First-principles data

We ran rev-vdW-DF2 on tetragonal BaN2Sn (space group I-42d) and found that its E_form is -0.36 eV/atom.
We ran WC on tetragonal PbSnTi2Zr2 (space group I4mm) (remark: doubtful: it includes the strain energy of another functional's geometry) and found that its E_form is -0.36 eV/atom.